Within hybrid DFT (HSE06), MgHfSn2(10-10) (R-3m) (8.6 Å thick film) is found to have a workfunction of 3.8 eV.
Within DFT (LDA), TiCu4(100) (I4/m) (8.7 Å thick film) is found to have a workfunction of 4.8 eV.
A thin (11-20)-oriented layer of AgCu2 (thickness ≈ 8 Å, indexed as {211} in the underlying cubic cell, Al substituted for the outermost Ag) was studied in hybrid DFT (HSE06) (remark: doubtful), where its workfunction equals 4.2 eV.
Within DFT (PBEsol), Ta2MoMn(110) (P4/mmm) (6.6 Å thick film) is found to have a workfunction of 4.7 eV.
A sheet of NbFeS5 (P21/m) (2 layers) was studied in HSEsol (remark: doubtful: this k-mesh is coarse for a metal), where its workfunction equals 5.0 eV.
A thin (110)-oriented layer of GdCu (roughly 12 angstroms thick) was studied in hybrid DFT (HSE06), where its workfunction equals 3.1 eV.
Within hybrid DFT (HSE06), Hf2CBi(11-20) (P63/mmc) (5.1 Å thick film) is found to have a workfunction of 4.0 eV.
Within MS-PBEl, an ultrathin sheet of TiF (R-3m) (number of layers: 2) is found to have a workfunction of 3.9 eV.
Within DFT (PBEsol), a thin (0001)-oriented layer of V (approx. thickness 11 Å, Nb instead of the outermost V) is found to have a workfunction of 3.4 eV.
Within DFT (PBEsol), a thin (10-10)-oriented layer of Cu7Zn2 (roughly 12 angstroms thick) is found to have a workfunction of 4.8 eV.
Within DFT (r2SCAN), Nb2CN(11-20) (P63/mmc) (4.7 Å thick film) is found to have a workfunction of 3.8 eV.
Within hybrid DFT (HSE06), a thin (101)-oriented layer of Ta2Al (roughly 10 angstroms thick) is found to have a workfunction of 4.2 eV.